DFT results

transition-state theory on optB88-vdW//r2SCAN+rVV10 gives (1,3-cyclohexadiene)(p-cymene)ruthenium adsorbed on Mo(110) (clean surface) (1.12 nm² slab cell, gas phase at 10 Pa) (remark: not checked against measurements; crowded by its periodic images; the adsorbed molecule has a nearly broken bond) a log10(equilibrium coverage) of the molecularly adsorbed species at 250 °C, as a fraction of sites and with reactions neglected of 0.0. transition-state theory on optB88-vdW//r2SCAN+rVV10 gives the reaction [C4H9S]* + Mo(NtBu)2(NMe2)2 → NMe2* + [C4H9S]Mo(NtBu)2(NMe2) (Mo(NtBu)2(NMe2)2 = bis(tert-butylimido)bis(dimethylamido)molybdenum) at a full inhibitor layer of butanethiol (bound by BuSH → C4H9S* + ½ H2; 6.1 per nm²) on W(110) (clean surface) (1.48 nm² slab cell, gas phase at 10 Pa) (remark: not checked against measurements; an inhibitor lifts off the surface, over an unknown barrier; from a constrained structure, not a true saddle; with estimated vibrations) an Arrhenius activation energy for reaction from the adsorbed state (250 °C) of 8.32 eV, a log10 k_fwd (k_fwd in s⁻¹, adsorbed reactant) at 250 °C of -70.9 and a lg of the reactive collision probability at the surface at 250 °C of -83.8. r2SCAN+rVV10 gives an inhibitor layer of butanethiol (bound by BuSH → C4H9S* + ½ H2) on Ru(10-10) (clean surface) (in-plane cell area 0.92 nm²) (remark: this method missed its lab check on layers' densities and losses; its electronic state is in doubt) a saturation coverage, until sites run out or further molecules gain over 2.0 eV less than the first of 6.5 molecules per nm². r2SCAN+rVV10 gives the reaction SiH2(NEt2)2 → C8H21N2Si* + H* (by C-H scission; SiH2(NEt2)2 = bis(diethylamino)silane) at a full inhibitor layer of butanethiol (bound by BuSH → C4H9S* + ½ H2; 6.1 per nm²), less one molecule per cell, on Cu(111) (clean surface) (in-plane cell area 1.48 nm²) (remark: an unconfirmed saddle) a C–H distance of the forming or breaking bond in the activated complex of 1.76 angstrom, a H–Cu distance of the forming or breaking bond in the activated complex of 1.59 angstrom and a C–Cu distance of the forming or breaking bond in the activated complex of 2.19 angstrom. rev-vdW-DF2//r2SCAN+rVV10 gives the reaction [C2H3O2]* + MoO2(acac)2 → acac* + [C2H3O2]MoO2(acac)* (MoO2(acac)2 = bis(acetylacetonato)dioxomolybdenum) at a full inhibitor layer of acetic acid (bound by AcOH + OH* → C2H3O2* + H2O; 5.4 per nm²) on amorphous Al₂O₃ with 7.2 OH/nm² (in-plane cell area 1.11 nm²) (remark: not checked against measurements; a higher saddle may lie on the way; from a constrained structure, not a true saddle; one patch of a glass that a learned potential made; the reference layer relaxed to a lower form; the slab has a lower form) a ΔE_TS (vs. separated reactants) of 2.14 eV. transition-state theory on r2SCAN+rVV10 predicts that the reaction N-H* + Hf(NEtMe)4 → N-Hf(NEtMe)3* + HNEtMe (Hf(NEtMe)4 = tetrakis(ethylmethylamido)hafnium) on a-Si₃N₄ with 4.3 F/nm² and 4.3 NH/nm² (1.16 nm² slab cell, gas phase at 10 Pa) (remark: this method missed its lab check on sticking probabilities; crowded by its periodic images; its edge-sharing tetrahedra may be unusually reactive; one patch of a glass that a learned potential made; the slab has a lower form; with estimated vibrations) has an Arrhenius activation energy for reaction from the adsorbed state (250 °C) of 0.54 eV, a log10 of the attempt frequency for reaction from the adsorbed state in s⁻¹ at 250 °C of 13.5, a log10 k_fwd (k_fwd in s⁻¹, adsorbed reactant) at 250 °C of 8.3, a log10(k_−1/s⁻¹) for the reverse step at 250 °C of 4.0 and a lg of the reactive collision probability at the surface at 250 °C of -2.2. transition-state theory on HSE06-D3(BJ)//r2SCAN+rVV10 predicts that the reaction F* + HfCp(NMe2)3 → NMe2* + Hf(C5H5)F(NMe2)2 (HfCp(NMe2)3 = (cyclopentadienyl)tris(dimethylamido)hafnium) on amorphous HfO2 with 6.7 F per nm² (1.19 nm² cell, gas at 10 Pa) (remark: r2SCAN+rVV10 missed its lab check on sticking probabilities; one patch of a glass that a learned potential made; the saddle may be that of another motion; the slab has a lower form) has a log10(net TOF / s⁻¹) at 150 °C, without competing reactions of -1.3, a log10(net TOF / s⁻¹) at 250 °C, without competing reactions of 3.2, a log10(net TOF / s⁻¹) at 350 °C, without competing reactions of 4.0 and a log10(net TOF / s⁻¹) at 450 °C, without competing reactions of 3.8. transition-state theory on optB88-vdW//r2SCAN+rVV10 predicts that the reaction Ru(tmm)(CO)3 → C7H5O3Ru* + H* (by C-H scission; Ru(tmm)(CO)3 = tricarbonyl(trimethylenemethane)ruthenium) on bare NiAl(110) slab (0.92 nm² slab cell, gas phase at 10 Pa) (remark: r2SCAN+rVV10 missed its lab check on sticking probabilities; a higher saddle may lie on the way; the adsorbed molecule has a nearly broken bond; with estimated vibrations) has an Arrhenius activation energy for reaction from the adsorbed state (250 °C) of 0.74 eV and a log10 k_fwd (k_fwd in s⁻¹, adsorbed reactant) at 250 °C of 6.2. transition-state theory on rev-vdW-DF2//r2SCAN+rVV10 predicts that the reaction HfCpCl3 → HfCl3* + C5H5* (HfCpCl3 = trichloro(cyclopentadienyl)hafnium) on Co(0001) (clean surface) (0.84 nm² slab cell, gas phase at 10 Pa) (remark: this method missed its lab check on sticking probabilities; from a constrained structure, not a true saddle; with estimated vibrations) has a log10 k_fwd (k_fwd in s⁻¹, adsorbed reactant) at 250 °C of 4.8. optB88-vdW//r2SCAN+rVV10 predicts that the reaction Si-H* + RuO4 → Si-(RuO4·H)* on (110) face of silicon in which every outermost atom carries one hydrogen atom (in-plane cell area 1.25 nm²) (remark: r2SCAN+rVV10 missed its lab check on barriers; a lower path may exist; a lower, reacted state exists; an electron probably moves on adsorption) has an activation energy E_a referenced to the adsorbed state of 0.13 eV. transition-state theory on r2SCAN+rVV10 predicts that the reaction MoOCl3* + H2 → MoHOCl2* + HCl on disordered RuO2 layer on Ru(0001), with 3.8 OH per nm² (a model of ruthenium's native oxide), carrying the product of O-H* + MoOCl4 → O-MoOCl3* + HCl (1.57 nm² slab cell, gas phase at 10 Pa) (remark: not checked against measurements; one patch of a glass that a learned potential made) has a base-10 logarithm of the product desorption rate constant in s⁻¹ at 250 °C of 11.9 and a lg of the reactive collision probability at the surface at 250 °C of -11.8. transition-state theory on ωB97M-V//r2SCAN+rVV10 gives H2 adsorbed on a full inhibitor layer of butyltrihydroxysilane (bound by Si(nBu)(OH)3 → SiC4H11O3* + H*; 2.8 per nm²) on methyl-terminated amorphous SiO₂ with residual OH (2.8 Si-CH₃ and 1.4 OH per nm²), a model of SiOCH (1.45 nm² slab cell, gas phase at 10 Pa) (remark: r2SCAN+rVV10 missed its lab check on layers' densities and losses; one patch of a glass that a learned potential made; the slab may have a lower form) a log10(equilibrium coverage) of the molecularly adsorbed species at 250 °C, as a fraction of sites and with reactions neglected of -7.0. r2SCAN+rVV10 gives the reaction O-[C5H13O2Si]* + MoCl5 → O-MoCl4* + [C5H13O2Si]Cl at a full inhibitor layer of trimethoxy(propyl)silane (bound by Si(nPr)(OMe)3 + H* → SiC5H13O2* + CH4O; 1.6 per nm²), less one molecule per cell, on amorphous Ta₂O₅ with 4.7 OH/nm² (in-plane cell area 1.27 nm²) (remark: not checked against measurements; one patch of a glass that a learned potential made; other bonds change too; the slab has a lower form) a reaction energy before product desorption, relative to the separated reactants of -0.97 eV and an E(separated products) − E(separated reactants) of -0.04 eV. transition-state theory on optB88-vdW//r2SCAN+rVV10 predicts that the reaction [C4H9S]* + ZnEt2 → Et* + [C4H9S]ZnEt (ZnEt2 = diethylzinc) at a full inhibitor layer of butanethiol (bound by BuSH → C4H9S* + ½ H2; 5.6 per nm²), less one molecule per cell, on bare TiN(100) slab (1.78 nm² slab cell, gas phase at 10 Pa) (remark: not checked against measurements; the reference layer relaxed to a lower form; with estimated vibrations) has an Arrhenius activation energy for reaction from the adsorbed state (250 °C) of 0.99 eV, a log10 k_fwd (k_fwd in s⁻¹, adsorbed reactant) at 250 °C of 3.8, a log10(k_−1/s⁻¹) for the reverse step at 250 °C of 11.0, a k_B T² d ln k_des/dT for the gaseous product at 250 °C of 0.96 eV, a base-10 logarithm of the product desorption rate constant in s⁻¹ at 250 °C of 8.2 and a lg of the reactive collision probability at the surface at 250 °C of -11.0. transition-state theory on r2SCAN+rVV10 gives the reaction C2H5O* + H2 → EtOH + H* at a full inhibitor layer of ethanol (bound by EtOH + OH* → C2H5O* + H2O; 4.5 per nm²) on hydroxylated monoclinic ZrO2(-111), with 4.5 bridging OH per nm² (1.33 nm² cell, gas at 10 Pa) (remark: this method missed its lab check on layers' densities and losses) a log10(net TOF / s⁻¹) at 150 °C, without competing reactions of -17.7, a log10(net TOF / s⁻¹) at 250 °C, without competing reactions of -12.9, a log10(net TOF / s⁻¹) at 350 °C, without competing reactions of -9.7 and a log10(net TOF / s⁻¹) at 450 °C, without competing reactions of -7.5. optB88-vdW//r2SCAN+rVV10 predicts that (cyclopentadienyl)trimethoxohafnium adsorbed on bare C54-TiSi2(001) (1.57 nm² cell) (remark: not checked against measurements; the slab has a lower form) has a non-dissociative adsorption energy (negative if bound) of -3.40 eV.